orthorhombic intermetallic SrAgIn [Imm2], under biaxial strain of -2.25% in the (001) plane by MVS => electronic density of states near the Fermi level (within about 0.2 eV) 0.539 states/eV per atom
tetragonal RbN3 (rubidium nitride) [I4/mcm], lattice fixed to that of KN3 by HSE06 => calculated minimum direct band gap 5.610 eV
hexagonal GaSi5 (gallium silicide) [P-6m2] by HSE06 => electronic density of states near the Fermi level (within about 0.2 eV) 0.349 states/eV per atom
cubic ZnHg3Te4 (zinc mercury telluride) [P-43m] by r2SCAN50 => calculated E_g 2.59 eV
tetragonal O5SW2 [P4mm] by HSE06 => cell volume per atom 19.2 Å^3/atom
RuCu [Amm2] by optPBE-vdW => electronic density of states near the Fermi level (within about 0.2 eV) 1.017 states/eV per atom
orthorhombic BIn3P4 [Amm2] by GGA-PBEsol => arithmetic mean of the Voigt and Reuss shear moduli 29.35 GPa, polycrystalline Young's modulus (Hill) 77.85 GPa, Poisson's ratio (Voigt–Reuss–Hill average) 0.326, theoretical Vickers hardness (H_v, empirical model) 4.431 GPa, polycrystalline longitudinal sound velocity 4.963 km s⁻¹, shear sound speed (polycrystalline) 2.519 km s⁻¹
Ba2La2AsP [Imma] by HSE06 => cell volume per atom 32.9 Å^3/atom
tetragonal V4GaGe (vanadium gallium germanide) [P4/mmm] by v2-sregTM => electronic density of states near the Fermi level (within about 0.2 eV) 0.759 states/eV per atom
tetragonal intermetallic Zr2MoAu [P4/mmm] by HSEsol => bulk elastic modulus 157 GPa
monoclinic Ti2MoZr6N3 (titanium molybdenum zirconium nitride) [C2/m], -3% uniaxial deformation along [010] by r2SCAN+rVV10 => cell volume per atom 16.5 Å^3/atom
Ti3NbIn2 [P4/mmm], at 10 GPa by PET-OMat-S (machine-learned potential) (remark: without LO-TO splitting) => highest optical phonon frequency at Γ 275 cm-1
monoclinic As2PSc6Se3 [C2/m] by BEEF-vdW => cell volume per atom 20.4 Å^3/atom
monoclinic CdCu2GeSe3Te [Cm], +0.5% uniaxial deformation along [010] by r²SCAN (remark: without LO-TO splitting) => highest optical phonon frequency at Γ 253 cm-1
Ti2AgCu [P4mm] by HSE06 => electronic density of states near the Fermi level (within about 0.2 eV) 0.452 states/eV per atom, Fermi-surface average of v_F 4.670 10⁵ m/s, arithmetic mean of the Voigt and Reuss shear moduli 59.83 GPa, polycrystalline Young's modulus (Hill) 156.0 GPa, C11 185.0 GPa, C12 106.5 GPa
rhombohedral NSSc2 [R3m] by r²SCAN => cell volume per atom 14.4 Å^3/atom
CoRh [Amm2], on the lattice of FeCo by GGA-PBEsol (remark: without LO-TO splitting) => highest optical phonon frequency at Γ 408 cm-1
trigonal In2AlAs3 (indium aluminum arsenide) [P3m1] by r²SCAN => cell volume per atom 26.5 Å^3/atom
rhombohedral Al2Ga3N4Sb [R3m] by r²SCAN (remark: doubtful) => electronic density of states near the Fermi level (within about 0.2 eV) 0.133 states/eV per atom
tetragonal CHf3N3V [I4mm] by r²SCAN (remark: not the ground state) => magnetic moment 0.28 μ_B/atom
LaGaAl3 [Fmm2] by HSE06 => cell volume per atom 20.7 Å^3/atom
orthorhombic intermetallic W2IrNi [Pmm2], -3% uniaxial deformation along [100] by PET-OMat-S (machine-learned potential) => cell volume per atom 14.2 Å^3/atom
TaPt [Cmcm], -1.5% biaxial strain in the (010) plane by GGA-PBEsol => electronic density of states near the Fermi level (within about 0.2 eV) 0.926 states/eV per atom, Fermi-surface average of v_F 3.881 10⁵ m/s, energy relative to the unstrained structure 9.560 meV atom⁻¹, direction-averaged in-plane stress σ_ip (positive for tension) -6.084 GPa
trigonal Ga6In2SSe7 [P3m1], under biaxial strain of +1% in the (0001) plane by r2SCAN+D3(BJ) => calculated minimum direct band gap 0.978 eV
monoclinic LaSTe3Tl2Y [Pm] by r²SCAN => mean clamped-ion dielectric constant 7.872, n_avg (long-wavelength limit, mean over directions) 2.806
orthorhombic intermetallic CuGaAl2 [Cmcm] by SevenNet-l3i5 (machine-learned potential) => cell volume per atom 16.1 Å^3/atom
trigonal Ag3O4P [P-3m1], +1% uniaxial deformation along [11-20] by GGA-PBEsol (remark: without LO-TO splitting) => highest optical phonon frequency at Γ 970 cm-1
hexagonal intermetallic CaRu2Ga3 [P6/mmm] by PET-MAD-S 1.6 (machine-learned potential) => C44 79.51 GPa, Poisson's ratio (Voigt–Reuss–Hill average) 0.281, polycrystalline longitudinal sound velocity 5.215 km s⁻¹, shear sound speed (polycrystalline) 2.877 km s⁻¹, Debye temperature from elastic constants 368.7 K
tetragonal Sn2PbSi (tin lead silicide) [I-42d], -2% uniaxial deformation along [110] by AM05 => electronic density of states near the Fermi level (within about 0.2 eV) 0.077 states/eV per atom
NaAgF6 [R-3] by r2SCAN+SOC => cell volume per atom 13.9 Å^3/atom
trigonal Al2WO6 (aluminum tungsten oxide) [P-31m] by GGA-PBEsol => hole conductivity effective mass (directional harmonic mean) 0.802 m_e, arithmetic mean of the Voigt and Reuss shear moduli 172.3 GPa, polycrystalline Young's modulus (Hill) 422.3 GPa, C11 459.0 GPa, C12 143.6 GPa
GeS2 [I-42d] by DD-r2SCANH => calculated minimum direct band gap 4.317 eV